Calculated properties

amorphous HfO2 film surface with an areal OH density of 6.7/nm², bis(cyclopentadienyl)dimethylhafnium adsorbed on a full inhibitor layer of bis(dimethylamino)dimethylsilane (bound by SiMe2(NMe2)2 + H* → SiC4H12N* + C2H7N; 1.7 per nm²), 1.19 nm² cell by optB88-vdW//r2SCAN+rVV10 (remark: not checked against measurements; one patch of a glass that a learned potential made) → molecular adsorption energy (negative if bound) -0.82 eV
bare Cu(111), methoxo(methyl)bis(methylcyclopentadienyl)hafnium adsorbed on a full inhibitor layer of butylphosphonic acid (bound by BuPO3H2 → PC4H10O3* + ½ H2; 5.4 per nm²), 1.48 nm² cell by r2SCAN+rVV10 (remark: not checked against measurements) → molecular adsorption energy (negative if bound) -0.56 eV
Cu2O(100) with 5.6 bridging OH per nm² (a model of copper's native oxide), MoCl5 adsorbed on a full inhibitor layer of butylphosphonic acid (bound by BuPO3H2 + OH* → PC4H10O3* + H2O; 5.6 per nm²), 1.43 nm² cell by r2SCAN+rVV10 (remark: not checked against measurements; the adsorbed precursor is ionized, so this holds only at about one per cell) → molecular adsorption energy (negative if bound) -0.85 eV
dried a-SiO2 substrate with strained Si exposed at the surface and free OH at 1.4 groups/nm², HfCl4 adsorbed on a full inhibitor layer of aniline (bound by aniline → C6H6N* + H*; 1.4 per nm²), 1.45 nm² cell by ωB97M-V//r2SCAN+rVV10 (remark: not checked against measurements; one patch of a glass that a learned potential made; the slab has a lower form) → molecular adsorption energy (negative if bound) -1.36 eV
amorphous Al2O3 film surface with an areal OH density of 7.2/nm², tetrakis(dimethylamido)hafnium adsorbed on a full inhibitor layer of (dimethylamino)trimethylsilane (bound by SiMe3(NMe2) + H* → SiC3H9* + C2H7N; 2.7 per nm²), less one molecule per cell,, 1.11 nm² cell by optB88-vdW//r2SCAN+rVV10 (remark: not checked against measurements; one patch of a glass that a learned potential made; the slab has a lower form) → molecular adsorption energy (negative if bound) -1.38 eV
hydroxylated m-ZrO2(-111) surface (4.5 bridging OH/nm²), MoO2Cl2 adsorbed on a full inhibitor layer of ethanol (bound by EtOH + OH* → C2H5O* + H2O; 4.5 per nm²), 1.33 nm² cell by rev-vdW-DF2//r2SCAN+rVV10 (remark: not checked against measurements; includes a rearrangement of the surface) → molecular adsorption energy (negative if bound) -1.45 eV
Ru(0001) (clean surface), tricarbonyl(trimethylenemethane)ruthenium adsorbed on a full inhibitor layer of butanethiol (bound by BuSH → C4H9S* + ½ H2; 5.7 per nm²), 1.57 nm² cell by rev-vdW-DF2//r2SCAN+rVV10 (remark: not checked against measurements) → molecular adsorption energy (negative if bound) -0.31 eV
bare W(110), TaCl5 adsorbed on a full inhibitor layer of aniline (bound by aniline → C6H6N* + ½ H2; 2.0 per nm²), 1.48 nm² cell by r2SCAN+rVV10 (remark: not checked against measurements; the inhibitors move aside, over an unknown barrier) → molecular adsorption energy (negative if bound) -2.72 eV
TiN (100), bare, bis(cyclopentadienyl)dihydridomolybdenum adsorbed on a full inhibitor layer of aniline (bound by aniline → C6H6N* + ½ H2; 4.5 per nm²), less one molecule per cell,, 1.78 nm² cell by optB88-vdW//r2SCAN+rVV10 (remark: not checked against measurements) → molecular adsorption energy (negative if bound) -0.71 eV
amorphous Si3N4 with 4.3 NH2 and 4.3 NH per nm², Mo(CO)6 adsorbed on a full inhibitor layer of benzotriazole (bound by benzotriazole + NH2* → C6H4N3* + NH3; 3.4 per nm²), less one molecule per cell,, 1.16 nm² cell by optB88-vdW//r2SCAN+rVV10 (remark: not checked against measurements; one patch of a glass that a learned potential made; the slab has a lower form) → molecular adsorption energy (negative if bound) -0.89 eV
Mo(110) (clean surface), MoO2Cl2 adsorbed on a full inhibitor layer of pivalic acid (bound by tBuCOOH → C5H9O* + O* + ½ H2; 2.6 per nm²), 1.54 nm² cell by rev-vdW-DF2//r2SCAN+rVV10 (remark: not checked against measurements; it binds more strongly between the inhibitors) → molecular adsorption energy (negative if bound) -0.35 eV
amorphous Ta2O5 film surface with an areal OH density of 4.7/nm², H2O adsorbed on a full inhibitor layer of (dimethylamino)trimethylsilane (bound by SiMe3(NMe2) + H* → SiC3H9* + C2H7N; 3.9 per nm²), 1.27 nm² cell by HSE06-D3(BJ)//r2SCAN+rVV10 (remark: r2SCAN+rVV10 missed its lab check on layers' densities and losses; one patch of a glass that a learned potential made; the slab has a lower form) → molecular adsorption energy (negative if bound) -0.66 eV
amorphous TiO2 with 4.1 OH per nm², MoO2Cl2 adsorbed on a full inhibitor layer of 3-hexyne (bound by hexyne + H* → C6H11*; 2.7 per nm²), 1.46 nm² cell by r2SCAN+rVV10 (remark: not checked against measurements; one patch of a glass that a learned potential made) → molecular adsorption energy (negative if bound) -0.75 eV